When an O atom (neighbours Zn at 1.99 Å (which has 4 O), In at 2.09 Å (6 O), In at 2.10 Å (6 O), Zn at 2.11 Å (3 O); 2.53 Å from the defect) at interstitial H (charge -1; as H on metal; nearest metals Zn at 1.6 Å, Zn at 1.9 Å, Zn at 2.6 Å, Ga at 2.8 Å and Zn at 3.2 Å) in a-InGaZnO (In:Ga:Zn = 1:1:2) is calculated with LAK ΔSCF on r2SCAN geometries (remark: not checked against measurements; a learned potential made the glass; usually not the lowest form at this charge; without the cell's charged background, about 0.2 eV higher per unit of positive charge), the ΔBE(O 1s) relative to the O mean in the defect-free film is -0.25 eV.

We ran PBEsol (partly with r2SCAN force constants) + T-matrix and Boltzmann transport on Y substituting for C (Y_{C}) in 4H-SiC (4H, [Y_C(k)] = 1×10²⁰ cm⁻³, q = +3, Y atom relaxed off-site, akin to an interstitial–vacancy complex, electron–phonon scattering not included) (remark: the same calculation in r2SCAN missed its lab check on dopants that give free carriers; the defect's scattering is probably a little low; from a small supercell, whose images affect the defect strongly; sensitive to a small gap between the defect's levels) and found that its average inverse phonon lifetime due to defects at 2 THz is 2.2 ns⁻¹, its average inverse phonon lifetime due to defects at 3 THz is 82 ns⁻¹, its average inverse phonon lifetime due to defects at 4 THz is 150 ns⁻¹, its average inverse phonon lifetime due to defects at 6 THz is 170 ns⁻¹, its average inverse phonon lifetime due to defects at 8 THz is 240 ns⁻¹ and its average inverse phonon lifetime due to defects at 12 THz is 240 ns⁻¹.

When the Mn-doped Σ7 (321)[-111] symmetric tilt grain boundary of fcc Ir (occupying Ir lattice sites, 1.21 solutes per nm²) is calculated with r²SCAN, the shortest Mn-Ir contact is 2.71 Å, the manganese solute charge by Bader partitioning is 1.01 e, the grain boundary expansion relative to the clean boundary, measured along the boundary normal is -0.01 Å and the moment on the Mn solute atom is 3.53 Bohr magnetons.

When the gas-phase reaction SbCl2I → SbCl2 + I is calculated with ωB97M-V//PBE0-D3(BJ), the bond dissociation enthalpy (BDE) at 298 K is 194.0 kJ/mol, the ΔG (298 K, 1 bar) is 157 kJ/mol, the ΔG (500 K, 1 bar) is 130 kJ/mol and the ΔG (700 K, 1 bar) is 104 kJ/mol.

When the etch reaction ZnO(s) + 2 HCl(g) + CO(g) → ZnCl2(CO)(g) + H2O(g) of bulk ZnO in P63mc is calculated with rev-vdW-DF2//r2SCAN+rVV10 (remark: only r2SCAN+rVV10 has a lab check's verdict), the overall reaction energy, normalised to the number of atoms removed is -0.26 eV.

When Zn substituting for In (Zn_{In}) in ordered In0.125Al0.875N in Cm, #8 (ordered compound, μ_i set to the pure elements) is calculated with r2SCAN with HSE06 band edges (remark: not checked against measurements), the formation energy (E_F = E_g/2) is -0.01 eV and the lowest-formation-energy charge state at midgap is -1 e.

When gaseous In(NH2) (name: amidoindium) is calculated with ωB97M-V//ωB97X-D3(BJ), the N 2p contribution to the orbital from which the electron is removed in vertical ionisation is 91 %, the In 5p contribution to the orbital from which the electron is removed in vertical ionisation is 7 % and the root-mean-square radius of the orbital emptied on vertical ionisation is 1.2 Å.

When the etch step (*Si)3SiBr + Br(g) → (*Si)2SiBr2 + *Si• (Br• breaking the Si-Si back bond) on Si(111) with one H on each top Si atom (lateral cell area of 1.15 nm²) is calculated with HSE06-D3(BJ)//r2SCAN+rVV10 (remark: not checked against measurements; its electronic state is in doubt; without the halogen atom's spin-orbit coupling), the energy of reaction, separated reactants to product is -0.45 eV.

We ran r²SCAN on an O atom (bonded to 3 In and 1 Ga; 2.98 Å from the defect) at an O vacancy holding one H (charge +1; as H on metal; the missing O was bonded to 1 In and 2 Ga; nearest metals Ga at 1.7 Å, In at 2.2 Å, Ga at 2.4 Å, Ga at 2.7 Å and Ga at 3.5 Å) in amorphous In-Ga oxide (In:Ga = 3:1) (remark: such values missed their lab check; a learned potential made the glass) and found that its NQCC C_Q for ¹⁷O is 3.23 MHz and its EFG tensor asymmetry is 0.25.

When the gas-phase reaction Hdmpd → dmpd + H (Hdmpd: 2,4-dimethyl-1,3-pentadiene, dmpd: 2,4-dimethylpentadienyl) is calculated with RPBE//PBE0-D3(BJ) (remark: not checked against measurements), the Δ_rH(298 K) is 319.0 kJ/mol.

We ran rev-vdW-DF2 on SiClCH3 on Mo(110) (remark: some starts fell apart, so it may be short-lived) and found that its smallest bond length between C of the adsorbate and Mo of the surface is 2.68 Å, its smallest bond length between Si of the adsorbate and Mo of the surface is 2.47 Å, its longest carbon-hydrogen bond length in the adsorbate is 1.13 Å, its intramolecular C–Si bond length of the adsorbed species is 1.92 Å and its intramolecular Si–Cl bond length of the adsorbed species is 2.11 Å.

We ran r²SCAN on an O atom (bonded to 2 Ga and 1 Zn; 2.92 Å from the defect) at an O vacancy holding two H (charge 0; as two H on metals; the missing O was bonded to 1 In, 1 Ga and 2 Zn; nearest metals Zn at 2.0 Å, Zn at 2.0 Å, Ga at 2.5 Å, In at 2.8 Å and Zn at 3.1 Å) in a-InGaZnO (In:Ga:Zn = 2:1:2) (remark: not checked against measurements; a learned potential made the glass; includes a lasting rearrangement of the glass; with the core hole its sign may differ) and found that its O 1s binding energy shift without final-state effects, relative to the O average in the defect-free film is 0.61 eV and its defect-induced initial-state shift in the O 1s binding energy of the same atom is 0.37 eV.